| Formula | Symmetry | Case | Functional | Remark | Result |
|---|---|---|---|---|---|
| Mg2VAs3 | Cmc21 | - | DFT-r2SCAN | doubtful: the gap is so narrow that the bands may be inverted | hole effective mass mh* harmonically averaged over directions 0.543 m_e |
| TiPd2O6 | P-31m | on the lattice of ZrPd2O6 | DFT-HSE06 | - | calculated minimum direct band gap 2.120 eV |